First-principles data

the aqueous cleavage of the Ge-H bond of GeH(SiH3)2-H (a cluster model of SiGe) by F⁻, 3 further explicit waters, etchant at 1 mol/L, direct path with no adduct; PBE0-D3(BJ)/SMD//B3LYP-D4 (remark: this method missed its lab check); Gibbs energy of the reactant complex relative to the separated reactants (25 °C) 36.2 kJ/mol; Gibbs energy of the transition state relative to the separated reactants (Ge-O forms, Ge-H breaks and H transfer, 25 °C) 185.5 kJ/mol; Gibbs energy of the product complex relative to the separated reactants (25 °C) 68.6 kJ/mol
reaction Si(SiH3)2(OH)-SiH3 + F⁻ (Si-Si cleavage, aqueous, Si cluster model), 6 extra explicit H2O, [etchant] = 1 M, associative pathway; PBE0-D3(BJ)/SMD//B3LYP-D4 (remark: this method missed its lab check); Gibbs energy of the reactant complex relative to the separated reactants (25 °C) 10.4 kJ/mol; Gibbs energy of the first transition state relative to the separated reactants (Si-F forms, 25 °C) 52.3 kJ/mol; Gibbs energy of the first intermediate relative to the separated reactants (adduct, 25 °C) 34.0 kJ/mol; Gibbs energy of the second intermediate relative to the separated reactants (with the bond broken and a new group on the center, 25 °C) 57.1 kJ/mol; Gibbs energy of the product complex relative to the separated reactants (25 °C) -48.5 kJ/mol
hydrolysis of the Si–N linkage of the Si(NH2)2-NH moiety in a ring-shaped silicon nitride model cluster, Si(NH2)2NH(SiH2NH)2, in water with H3O⁺ acting as the acid, 3 extra explicit H2O, [etchant] = 1 M, associative pathway; ωB97M-V/SMD//B3LYP-D4 (remark: this method missed its lab check); Gibbs energy of the reactant complex relative to the separated reactants (25 °C) -19.9 kJ/mol; Gibbs energy of the first transition state relative to the separated reactants (Si-O forms, 25 °C) 6.0 kJ/mol; Gibbs energy of the first intermediate relative to the separated reactants (adduct, 25 °C) -7.1 kJ/mol; Gibbs energy of the second transition state relative to the separated reactants (2 H transfers, 25 °C) 17.1 kJ/mol; Gibbs energy of the second intermediate relative to the separated reactants (adduct, 25 °C) -13.3 kJ/mol; Gibbs energy of the third transition state relative to the separated reactants (2 H transfers, 25 °C) 14.4 kJ/mol
aqueous cleavage of the Si-O bond of Si(CH=CH2)(OH)2-OSiH3 (a cluster model of a low-k film or a silane's monolayer) by water, +3 explicit H2O, pure H2O, associative; PBE0-D3(BJ)/SMD//B3LYP-D4 (remark: this method missed its lab check); Gibbs energy of the reactant complex relative to the separated reactants (25 °C) 7.0 kJ/mol; Gibbs energy of the intermediate relative to the separated reactants (adduct, 25 °C) 93.9 kJ/mol; Gibbs energy of the product complex relative to the separated reactants (25 °C) 20.0 kJ/mol
aqueous cleavage of the Si-O bond of Si(CH3)3-OSi(OH)3 (a cluster model of a silylated oxide or low-k film) by HCl, reactants plus 3 explicit H2O, preformed etchant complex conc. 1 M, direct non-adduct route; ωB97M-V/C-PCM//B3LYP-D4 (remark: this method missed its lab check); Gibbs energy of the reactant complex relative to the separated reactants (25 °C) 15.2 kJ/mol; Gibbs energy of the transition state relative to the separated reactants (Si-Cl forms, Si-O breaks and H transfer, 25 °C) 91.5 kJ/mol; Gibbs energy of the product complex relative to the separated reactants (25 °C) 47.7 kJ/mol
wet-etch step in which aqueous F⁻ breaks the Si-N bond of the SiCN cluster model Si(OH)3-N(CH3)2, 3 extra explicit H2O, [etchant] = 1 M, associative pathway; LC-ωPBE-D3(BJ)/SMD//B3LYP-D4 (remark: this method missed its lab check); Gibbs energy of the reactant complex relative to the separated reactants (25 °C) 22.1 kJ/mol; Gibbs energy of the first transition state relative to the separated reactants (Si-F forms, 25 °C) 55.4 kJ/mol; Gibbs energy of the intermediate relative to the separated reactants (adduct, 25 °C) 8.1 kJ/mol; Gibbs energy of the second transition state relative to the separated reactants (Si-N breaks, 25 °C) 13.7 kJ/mol; Gibbs energy of the product complex relative to the separated reactants (25 °C) -10.0 kJ/mol
aqueous cleavage of the Ga-O bond of Ga(OH)2(H2O)-OSi(OH)3 (a cluster model of a silicate of Ga) by water, hydrolysis in pure H₂O, 3 explicit waters in addition to the reactants; PBE0-D3(BJ)/SMD//B3LYP-D4 (remark: this method missed its lab check; includes the metal's uptake of water; the metal may hold too few waters; forms with a further bridge, which can be much lower, were left out); Gibbs energy of the reactant complex relative to the separated reactants (25 °C) -24.2 kJ/mol; Gibbs energy of the product complex relative to the separated reactants (25 °C) -6.3 kJ/mol
Ti–N bond cleavage in Ti(OH)3-NH2 (a cluster model of an oxidized titanium nitride surface) by HF in aqueous solution, 3 additional explicit water molecules, 1 M etchant, pathway in which the metal first binds the incoming group; PBE0-D3(BJ)/SMD//B3LYP-D4 (remark: this method missed its lab check; includes the metal's uptake of water; the metal may hold too few waters); Gibbs energy of the reactant complex relative to the separated reactants (25 °C) -13.8 kJ/mol; Gibbs energy of the first transition state relative to the separated reactants (Ti-F forms, 25 °C) 13.8 kJ/mol; Gibbs energy of the intermediate relative to the separated reactants (with the bond whole and a new group other than water on the metal, 25 °C) -41.7 kJ/mol; Gibbs energy of the second transition state relative to the separated reactants (Ti-N breaks, 25 °C) -13.3 kJ/mol; Gibbs energy of the product complex relative to the separated reactants (25 °C) -48.7 kJ/mol